amorphous SiO₂ surface at a coverage of 4.1 OH per nm², C atom (in a molecule with no bond to the surface; bonded to 2 H and 2 C; 0.4 Å above the adsorbate-free surface's top heavy atom; one of 3 alike) of intact adsorbed HexSH, areal coverage of 0.69 per square nanometer by r2SCAN ΔSCF on r2SCAN+rVV10 geometries (remark: its lab check passed, but had no case like this; one small patch, and a learned potential made the glass; the surface is metastable, as it has a lower form) → C 1s core-electron binding energy (CEBE) from the adsorbate-free substrate's vacuum level on a scale anchored to one measured line 289.60 eV
low-density amorphous InGaZnO₄ (5.53 g/cm³), In atom (neighbours O at 2.01, 2.06, 2.07 and 2.13 Å; nearest metal In at 3.18 Å; 3.41 Å from the defect) at an O vacancy (charge +1; the missing O was bonded to 1 In, 1 Ga and 1 Zn; nearest metals In at 2.3 Å, Zn at 2.3 Å, Ga at 2.6 Å, Zn at 3.2 Å and Zn at 3.4 Å) by HSE06 on r2SCAN geometries (remark: not checked against measurements; a learned potential made the glass; it may ionize in a larger cell; this method's Ga and In couplings were 30 to 70% too small in two measured radicals; the isotropic part lacks core polarization) → ¹¹⁵In Fermi contact hyperfine coupling 132 MHz, smallest-magnitude principal value of the ¹¹⁵In hyperfine tensor 130 MHz, ¹¹⁵In A-tensor principal value (middle by absolute value) 131 MHz, principal hyperfine parameter Aii of ¹¹⁵In (largest in magnitude) 135 MHz
gallium nitride (P6₃mc), basal Shockley partial with an angle of 90° between its Burgers vector and line direction, b = 1/3⟨1-100⟩, ξ ∥ ⟨11-20⟩, gliding on (0001), best core geometry from the search, dipole configuration under periodic boundary conditions, core spacing 15 Å by r²SCAN (remark: not checked against measurements) → shortest Ga–N bond in the Ga dislocation core 1.86 Å, d_max(Ga–N) at the Ga core 2.12 Å, Ga-Ga bond length at the Ga core 2.62 Å
free pair of neutral antimony and osmium atoms, lowest state found, E(AB) − E(A) − E(B) by scalar-relativistic LDA (remark: not checked against measurements; lacks spin-orbit coupling, which matters here) → potential energy of interaction with the atoms 1.8 Å apart 3.314 eV, potential energy of interaction with the atoms 2 Å apart -2.498 eV, potential energy of interaction with the atoms 2.2 Å apart -4.311 eV
carbon-depositing step CH₃C(C)(CH₃)NH₂* → CH₃C(CH₃)NH₂* + C* on the (111) face of rhodium by RPBE//rev-vdW-DF2 (remark: not checked against measurements) → reaction energy relative to isolated adsorbed species, without coadsorbate interactions 0.48 eV
polar o-phase (Pca21) Hf₀.₅Zr₀.₅O₂ (110) film with 8 layers of metal ions and vacuum on both sides, polar c axis, alternating Hf/Zr planes, 3 × (O → NH) per 37 Å² surface cell on each side by HSE06 on r2SCAN+rVV10 geometries (remark: not checked against measurements) → specific surface energy (mean of both faces, relative to the crystal and free NH3 and H2O at 0 K) 2.87 J m⁻², E_form referenced to monoclinic P21/c bulk and free molecular NH₃ and H₂O at 0 K 892.3 meV per cation, parent-crystal ΔE vs. bulk monoclinic (P21/c) 67.1 meV per cation, E_sub per O replaced by NH (referenced to the clean slab, NH₃ consumed, H₂O formed, negative if favored) 0.983 eV
zirconium nitride (Fm3̄m) by PBEsol on r2SCAN geometries → formation enthalpy -1.94 eV per atom [experiment: formation enthalpy = -87 kcal/mol (298 K)]
2nd TS for Si-O cleavage with OH⁻(aq) as the etching species and the Si(OH)₃-OSiH₃ cluster standing in for SiO₂, 3 further explicit waters, etchant at 1 mol/L, associative path; at this point: Si-O breaks by ωB97M-V/SMD//B3LYP-D4 → Wiberg index of the scissile Si–O bond to the leaving group 0.24, IAO-derived charge of the silicon center 1.89 e, leaving O atom charge (IAO) -1.05 e
AlN in the NaCl (B1) structure containing 25% zinc and 12.5% vanadium on the metal sites, zero pressure, one Al₃₀Zn₁₂V₆N₄₈ SQS by r2SCAN+rVV10 → effective number of nearest neighbors of Al 5.8, mean bond length at Al sites 2.031 Å, effective number of nearest neighbors of V 4.4, mean bond length at V sites 1.912 Å, effective number of nearest neighbors of Zn 5.8, mean bond length at Zn sites 2.134 Å
amorphous 1:1:2 indium-gallium-zinc oxide, O atom (bonded to 1 In, 1 Ga and 2 Zn; 2.49 Å from the defect) at interstitial H (charge -1; as a hydroxyl; nearest metals Zn at 2.3 Å, Zn at 2.4 Å, In at 2.5 Å, Ga at 2.6 Å and Ga at 2.8 Å) by r²SCAN (remark: not checked against measurements; a learned potential made the glass; it may ionize in a larger cell; metals trap two of the electrons, and in HSE06 such forms are almost never as stable as charge +1; without the cell's charged background, about 0.2 eV higher per unit of positive charge; with the core hole its sign may differ) → initial-state chemical shift of the O 1s binding energy from its mean in the defect-free film -0.26 eV, initial-state ΔBE(O 1s) vs. the same atom without the defect -0.41 eV
HfF₄(100) surface, reaction Hf* + 4 F* + 2 SiBr4(g) → Hf vacancy + HfF2Br2(g) + 2 SiFBr3(g) at a top Hf atom (originally bonded to 6 F), 1.52 nm² supercell by HSE06-D3(BJ)//r2SCAN+rVV10 (remark: r2SCAN+rVV10 missed its lab check on which materials etch) → overall reaction energy per atom removed 2.64 eV
free pair of neutral tin and osmium atoms, lowest unrestricted SCF solution located by scalar-relativistic ωB97M-V (remark: unlike r2SCAN's) → net number of unpaired electrons at 0.45 Å 2
Ru (0001), bare, trimethylaluminium adsorbed on a full inhibitor layer of bis(dimethylamino)dimethylsilane (bound by SiMe2(NMe2)2 → SiC6H17N2* + ½ H2; 1.9 per nm²), less one molecule per cell,, 10 Pa gas pressure, 1.57 nm² cell by transition-state theory on rev-vdW-DF2//r2SCAN+rVV10 (remark: not checked against measurements; with estimated vibrations) → log10(equilibrium coverage) of the molecularly adsorbed species at 250 °C, as a fraction of sites and with reactions neglected 0.0
symmetric tilt grain boundary in hcp Hf with tilt axis [11̄00] and grain boundary plane (112̄3) by PBEsol + Landauer transport (remark: the same calculation in r2SCAN missed its lab check) → areal resistance 3.43 fΩ m², mean electron reflectivity 65.7 %, area-normalized Landauer conductance 0.1918 ×10¹⁵ S/m²
Ga₂O₃ in the amorphous state, Ga atom (neighbours O at 1.86, 1.88 and 1.88 Å; nearest metal Ga at 3.08 Å; 1.76 Å from the defect) with the most spin in its sphere at an O vacancy (charge +1; the missing O was bonded to 4 Ga; nearest metals Ga at 1.8 Å, Ga at 2.2 Å, Ga at 2.2 Å, Ga at 2.3 Å and Ga at 3.4 Å) by r²SCAN (remark: not checked against measurements; a learned potential made the glass; this method's Ga and In couplings were 30 to 70% too small in two measured radicals; the isotropic part lacks core polarization; this form is never the stable one in HSE06) → isotropic component of the ⁶⁹Ga hyperfine coupling tensor 2973 MHz, ⁶⁹Ga principal hyperfine coupling (smallest in magnitude) 2892 MHz, principal value of A(⁶⁹Ga) with the second-largest magnitude 2894 MHz, largest-magnitude principal value of the ⁶⁹Ga hyperfine tensor 3132 MHz
free pair of neutral hydrogen and xenon atoms, b = 0 trajectory on the lowest electronic state found, as a function of relative translational energy by scalar-relativistic r2SCAN (remark: not checked against measurements) → distance of closest approach at 1000 eV 0.2115 Å, distance of closest approach at 3000 eV 0.1126 Å